Computed values

## LaGaSe<sub>2</sub> (Pmc2<sub>1</sub>, orthorhombic), (100) surface
HSE06, as a correction to r2SCAN+rVV10 results
ionisation energy calculated with HSE06: 4.63 eV
HSE06 electron affinity: 3.88 eV

## caesium hexafluorobismuthate (Fm-3m, cubic), (100) surface
HSE06, as a correction to r2SCAN+rVV10 results
ionisation energy calculated with HSE06: 11.12 eV
HSE06 electron affinity of the most stable surface: 5.45 eV

## Rb2Te5 (C2/m), (110) surface
HSE06, as a correction to r2SCAN+rVV10 results
ionisation energy calculated with HSE06: 3.54 eV
HSE06 electron affinity of the most stable surface: 2.87 eV

## Tl<sub>2</sub>PbMo<sub>2</sub>O<sub>8</sub> (R-3m, rhombohedral), (11-20) surface, against: GaAs
HSE06, as a correction to r2SCAN+rVV10 results
remark: the crystal distorts in a learned potential
ionisation energy calculated with HSE06: 7.10 eV
HSE06 electron affinity: 2.93 eV

## Cu<sub>2</sub>HgSiTe<sub>2</sub>Se<sub>2</sub> (C2, monoclinic), (101) surface
HSE06, as a correction to r2SCAN+rVV10 results
ionisation energy calculated with HSE06: 5.43 eV
HSE06 electron affinity: 4.45 eV

## CsTmHgS<sub>3</sub> (Cmcm, orthorhombic), (010) surface
HSE06, as a correction to r2SCAN+rVV10 results
remark: 4f levels left out
ionisation energy calculated with HSE06: 3.61 eV
HSE06 electron affinity of the most stable surface: 0.55 eV

## BaCd(SeO<sub>3</sub>)<sub>2</sub> (Pnma, orthorhombic), (410) surface
HSE06, as a correction to r2SCAN results
remark: about 0.6 eV less on a face of like energy
ionisation energy calculated with HSE06: 7.28 eV
HSE06 electron affinity: 2.65 eV

## Cr<sub>2</sub>TiO<sub>8</sub> (C2/m, monoclinic), (001) surface
HSE06, as a correction to r2SCAN+rVV10 results
ionisation energy calculated with HSE06: 9.41 eV
HSE06 electron affinity of the most stable surface: 6.68 eV

## CdAsP (Pna2<sub>1</sub>, orthorhombic), (010) surface
HSE06, as a correction to r2SCAN+rVV10 results
remark: from the mean of two faces 0.6 eV apart; about 1.1 eV less on a face of like energy
ionisation energy calculated with HSE06: 5.68 eV
HSE06 electron affinity: 3.68 eV

## tetradymite-type Bi<sub>2</sub>TeSe<sub>2</sub>, (0001) surface
HSE06, as a correction to r2SCAN+rVV10 results
ionisation energy calculated with HSE06: 5.63 eV
HSE06 electron affinity of the most stable surface: 4.59 eV

## silver aluminum ditelluride (I-42d, tetragonal), (110) surface
HSE06, as a correction to r2SCAN+rVV10 results
ionisation energy calculated with HSE06: 5.64 eV
HSE06 electron affinity of the most stable surface: 3.33 eV

## trirutile Cr<sub>2</sub>TeO<sub>6</sub>, (110) surface
HSE06, as a correction to r2SCAN+U+rVV10 results
ionisation energy calculated with HSE06: 8.21 eV
HSE06 electron affinity of the most stable surface: 4.70 eV

## ScAl<sub>3</sub>N<sub>4</sub> (Amm2, orthorhombic), (100) surface
HSE06, as a correction to r2SCAN+rVV10 results
ionisation energy calculated with HSE06: 5.79 eV
HSE06 electron affinity: 1.67 eV

## ZnIn<sub>2</sub>SnP<sub>4</sub> (I-4, tetragonal), (102) surface
HSE06, as a correction to r2SCAN+rVV10 results
ionisation energy calculated with HSE06: 5.57 eV
HSE06 electron affinity of the most stable surface: 4.05 eV

## B-type samarium sesquioxide, (010) surface
HSE06, as a correction to r2SCAN results
remark: 4f levels left out
ionisation energy calculated with HSE06: 5.43 eV
HSE06 electron affinity: 0.17 eV

## NaGaO2 (Pna21), (120) surface
HSE06, as a correction to r2SCAN+rVV10 results
ionisation energy calculated with HSE06: 7.42 eV
HSE06 electron affinity: 2.73 eV

## pseudobrookite-type cobalt dititanate, (023) surface
HSE06, as a correction to r2SCAN+rVV10 results
remark: about 0.4 eV less on a face of like energy
ionisation energy calculated with HSE06: 6.88 eV
HSE06 electron affinity of the most stable surface: 3.80 eV

## BaAlH<sub>5</sub> (Pna2<sub>1</sub>, orthorhombic), (010) surface
HSE06, as a correction to r2SCAN results
ionisation energy calculated with HSE06: 5.11 eV
HSE06 electron affinity: 1.46 eV

## Bi<sub>4</sub>As<sub>2</sub>Se<sub>3</sub> (P-3m1, trigonal), (0001) surface
HSE06, as a correction to r2SCAN+rVV10 results
ionisation energy calculated with HSE06: 5.66 eV
HSE06 electron affinity: 5.04 eV

## Tl<sub>2</sub>ZrBr<sub>6</sub> (R-3, rhombohedral), (0001) surface
HSE06, as a correction to r2SCAN+rVV10 results
ionisation energy calculated with HSE06: 7.30 eV
HSE06 electron affinity: 3.74 eV

## ZnNiSi2O6 (C2/c), (010) surface
HSE06, as a correction to r2SCAN+rVV10 results
remark: about 0.6 eV more on a face of like energy
ionisation energy calculated with HSE06: 7.90 eV
HSE06 electron affinity of the most stable surface: 2.66 eV

## Mg<sub>2</sub>ZnTe<sub>3</sub> (Cc, monoclinic), (010) surface
HSE06, as a correction to r2SCAN+rVV10 results
ionisation energy calculated with HSE06: 6.16 eV
HSE06 electron affinity: 3.23 eV

## CuCdVO<sub>4</sub> (Cmcm, orthorhombic), (010) surface
HSE06, as a correction to r2SCAN+rVV10 results
ionisation energy calculated with HSE06: 6.38 eV
HSE06 electron affinity of the most stable surface: 4.07 eV

## zinc tin nitride (P3m1, trigonal), (11-20) surface
HSE06, as a correction to r2SCAN+rVV10 results
ionisation energy calculated with HSE06: 4.82 eV
HSE06 electron affinity: 2.83 eV

## RbInTe<sub>2</sub> (I4/mcm, tetragonal), (110) surface
HSE06, as a correction to r2SCAN+rVV10 results
remark: about 2.2 eV more on a face of like energy
ionisation energy calculated with HSE06: 3.55 eV
HSE06 electron affinity of the most stable surface: 1.72 eV

## ZnIn2GeN4 (I-42m), (110) surface
HSE06, as a correction to r2SCAN+rVV10 results
remark: from the mean of two faces 0.9 eV apart
ionisation energy calculated with HSE06: 6.16 eV
HSE06 electron affinity of the most stable surface: 4.59 eV

## HgCd2Se2S (Cmc21), (110) surface
HSE06, as a correction to r2SCAN+rVV10 results
ionisation energy calculated with HSE06: 6.12 eV
HSE06 electron affinity of the most stable surface: 4.93 eV

## Ga4TiO8 (C2/m), (010) surface, against: SiC
HSE06, as a correction to r2SCAN results
ionisation energy calculated with HSE06: 7.97 eV
HSE06 electron affinity: 3.71 eV

## olivine-type lithium cobalt arsenate, (010) surface
HSE06, as a correction to r2SCAN+rVV10 results
ionisation energy calculated with HSE06: 6.78 eV
HSE06 electron affinity: 2.79 eV

## NaZnAs (P4/nmm, tetragonal), (001) surface, against: CdTe
HSE06, as a correction to r2SCAN+rVV10 results
ionisation energy calculated with HSE06: 2.65 eV
HSE06 electron affinity: 1.35 eV

## Ba<sub>2</sub>CaO<sub>3</sub> (P-3m1, trigonal), (10-12) surface
HSE06, as a correction to r2SCAN+rVV10 results
ionisation energy calculated with HSE06: 4.17 eV
HSE06 electron affinity of the most stable surface: 0.52 eV

## CsMg4P3 (P4/mmm), (001) surface
HSE06, as a correction to r2SCAN+rVV10 results
ionisation energy calculated with HSE06: 2.73 eV
HSE06 electron affinity: 0.70 eV